Computed values

Compound  System  Theory  Remark  Result
amorphous HfO2 surface with an OH density of 6.7 nm⁻²  reaction HfCl4 → HfCl3* + Cl* at a full inhibitor layer of octylphosphonic acid (bound by OctPO3H2 + OH* → PC8H17O3* + H* + H2O; 5.0 per nm²), 1.19 nm² periodic slab, gas held at 10 Pa  transition-state theory on HSE06-D3(BJ)//r2SCAN+rVV10  not checked against measurements; from a constrained structure, not a true saddle; one patch of a glass that a learned potential made; the final products' energy is unknown; the reference layer relaxed to a lower form; with estimated vibrations  common logarithm of the net per-site reaction rate in s⁻¹ at 150 °C, competition from other reactions ignored -36.6; common logarithm of the net per-site reaction rate in s⁻¹ at 250 °C, competition from other reactions ignored -29.9; common logarithm of the net per-site reaction rate in s⁻¹ at 350 °C, competition from other reactions ignored -25.4
amorphous SiO2 surface with an OH density of 4.1 nm⁻²  MoO2Cl2 adsorbed on a full inhibitor layer of (dimethylamino)dimethyl(3,3,3-trifluoropropyl)silane (bound by SiMe2(C2H4CF3)(NMe2) + H* → SiC5H10F3* + C2H7N; 2.1 per nm²), less one molecule per cell,, surface cell area 1.45 nm²  transition-state theory on HSE06-D3(BJ)//r2SCAN+rVV10  not checked against measurements; one patch of a glass that a learned potential made; the slab has a lower form; with estimated vibrations  kB T² d ln k_des/dT for molecular desorption at 400 °C 0.87 eV; decadic logarithm of the molecular desorption rate constant in s⁻¹ at 250 °C 10.4; decadic logarithm of the molecular desorption rate constant in s⁻¹ at 400 °C 12.3
bare Cu(100) vs. a-SiO2 (4.1 OH/nm²)  initial uptake of RuO4 with no inhibitor, precursor gas at 10 Pa  transition-state theory on optB88-vdW//r2SCAN+rVV10 (no better than guessing on published processes)  r2SCAN+rVV10 missed its lab check on sticking probabilities; first steps on ideal surfaces, not a film's selectivity; one patch of a glass that a learned potential made; the limits are for a further step that takes 1 s or no time; the slab has a lower form; this approach missed its lab check on selectivity; uptake on Cu(100) may be too high  lower bound on the base-10 logarithm of the uptake rate on Cu(100) relative to SiO2 at 150 °C 10.1; lower bound on the base-10 logarithm of the uptake rate on Cu(100) relative to SiO2 at 250 °C 9.0; lower bound on the base-10 logarithm of the uptake rate on Cu(100) relative to SiO2 at 350 °C 8.2; upper limit of the common logarithm of the uptake rate on Cu(100) divided by that on SiO2, 150 °C 22.2; upper limit of the common logarithm of the uptake rate on Cu(100) divided by that on SiO2, 250 °C 21.1; upper limit of the common logarithm of the uptake rate on Cu(100) divided by that on SiO2, 350 °C 20.3
bare C54-TiSi2(001)  reaction C6H9* + H2O → hexyne + OH* at a full inhibitor layer of 3-hexyne (bound by hexyne → C6H9* + H*; 2.6 per nm²), 1.57 nm² cell  optB88-vdW//r2SCAN+rVV10  r2SCAN+rVV10 missed its lab check on layers' densities and losses; the slab has a lower form  activation energy from the adsorbed state 0.30 eV; transition-state energy relative to the separated reactants 0.04 eV; largest step barrier relative to a minimum on the path 0.71 eV; adsorbed-product state energy with respect to the isolated reactants -0.78 eV; E(separated products) − E(separated reactants) 0.94 eV; ΔE_rxn (separated reactants → separated products, surface annealed) 0.66 eV
Si0.5Ge0.5(100)-(2×1), with one Cl on each dimer atom  reaction Cl* + PH2(tBu) → PH(tBu)* + HCl (PH2(tBu) = (tert-butyl)phosphine), 1.22 nm² cell  rev-vdW-DF2//r2SCAN+rVV10  r2SCAN+rVV10 missed its lab check on barriers; a lower, reacted state exists; one random arrangement of the alloy  activation energy from the adsorbed state 0.74 eV
bare Cu(111)  (1-ethyl-1,4-cyclohexadiene)(ethylbenzene)ruthenium adsorbed on a full inhibitor layer of acetylacetone (enol) (bound by Hacac → C5H7O2* + ½ H2; 2.7 per nm²), 1.48 nm² cell  transition-state theory on optB88-vdW//r2SCAN+rVV10  not checked against measurements; with estimated vibrations  decadic logarithm of the molecular desorption rate constant in s⁻¹ at 150 °C 9.0; decadic logarithm of the molecular desorption rate constant in s⁻¹ at 250 °C 10.9; decadic logarithm of the molecular desorption rate constant in s⁻¹ at 350 °C 12.2
amorphous MoO3 with 4.1 OH per nm² (a model of molybdenum's native oxide)  reaction [C6H6N]* + Ru(tmm)(CO)3 → [C6H6N]Ru(tmm)(CO)2* + CO (Ru(tmm)(CO)3 = tricarbonyl(trimethylenemethane)ruthenium) at a full inhibitor layer of aniline (bound by aniline + OH* → C6H6N* + H2O; 2.7 per nm²), less one molecule per cell,, 1.46 nm² cell, gas at 10 Pa  transition-state theory on r2SCAN+rVV10  not checked against measurements; a structure isn't fully relaxed; from a constrained structure, not a true saddle; one patch of a glass that a learned potential made; with estimated vibrations  log10 of the frequency factor for reaction of the adsorbed molecule in s⁻¹ at 250 °C 13.2; common logarithm of the forward reaction rate coefficient (per second, from the adsorbed state) at 250 °C -7.3
bare TiN(100) surface  reaction Cu(dmap)2 → Cu(dmap)* + dmap* (Cu(dmap)2 = bis(1-dimethylamino-2-propoxo)copper) at a full inhibitor layer of aniline (bound by aniline → C6H6N* + ½ H2; 4.5 per nm²), 1.78 nm² periodic slab, gas held at 10 Pa  transition-state theory on rev-vdW-DF2//r2SCAN+rVV10  not checked against measurements; a surface atom is drawn up, over an unknown barrier; from a constrained structure, not a true saddle; with estimated vibrations  log10 of the reactive uptake coefficient at 250 °C -48.4
bare Ru(0001)  reaction CH3S* + H2O → MeSH + OH* at a full inhibitor layer of methanethiol (bound by MeSH → CH3S* + ½ H2; 6.3 per nm²), 1.57 nm² cell  r2SCAN+rVV10  this method missed its lab check on layers' densities and losses; a higher saddle may lie on the way  activation energy from the adsorbed state 1.13 eV; transition-state energy relative to the separated reactants 0.50 eV
disordered RuO2 layer on Ru(0001), with 3.8 OH per nm² (a model of ruthenium's native oxide)  reaction O-H* + Ru(EtCp)2 → O-Ru(EtCp)* + EtCpH (Ru(EtCp)2 = bis(ethylcyclopentadienyl)ruthenium) at a full inhibitor layer of butanethiol (bound by BuSH + OH* → C4H9S* + H2O; 3.8 per nm²), less one molecule per cell,, 1.57 nm² cell, gas at 10 Pa  transition-state theory on optB88-vdW//r2SCAN+rVV10  not checked against measurements; a spectator ligand has slipped on or left its metal; an unconfirmed saddle; its electronic state is in doubt; one patch of a glass that a learned potential made; the reference layer relaxed to a lower form; with estimated vibrations  common logarithm of the net per-site reaction rate in s⁻¹ at 150 °C, competition from other reactions ignored -30.2; common logarithm of the net per-site reaction rate in s⁻¹ at 250 °C, competition from other reactions ignored -24.7; common logarithm of the net per-site reaction rate in s⁻¹ at 350 °C, competition from other reactions ignored -21.0
clean W(110) surface  reaction C8H20NSi* + H2O → SiMe2(nBu)(NMe2) + OH* at a full inhibitor layer of butyl(dimethylamino)dimethylsilane (bound by SiMe2(nBu)(NMe2) → SiC8H20N* + ½ H2; 2.0 per nm²), 1.48 nm² periodic slab, gas held at 10 Pa  transition-state theory on optB88-vdW//r2SCAN+rVV10  r2SCAN+rVV10 missed its lab check on layers' densities and losses; a higher saddle may lie on the way  Arrhenius parameter Ea for the rate constant from the adsorbed state at 250 °C 0.62 eV; common logarithm of the forward reaction rate coefficient (per second, from the adsorbed state) at 250 °C 5.5; lg(k_rev/s⁻¹), T = 250 °C -3.2; log10 of the reactive uptake coefficient at 250 °C -8.7
Mo(110), with half a layer of O in threefold hollows (2×1)  reaction Ru(EtCp)2 → C14H17Ru* + H* (by C-H scission, on the surface's metal atoms; Ru(EtCp)2 = bis(ethylcyclopentadienyl)ruthenium) at a full inhibitor layer of butanethiol (bound by BuSH → C4H9S* + ½ H2; 5.0 per nm²), 1.82 nm² cell, gas at 10 Pa  transition-state theory on optB88-vdW//r2SCAN+rVV10  not checked against measurements; a structure isn't fully relaxed; from a constrained structure, not a true saddle; the final products' energy is unknown; with estimated vibrations  common logarithm of the net per-site reaction rate in s⁻¹ at 150 °C, competition from other reactions ignored -37.7; common logarithm of the net per-site reaction rate in s⁻¹ at 250 °C, competition from other reactions ignored -30.7; common logarithm of the net per-site reaction rate in s⁻¹ at 350 °C, competition from other reactions ignored -25.9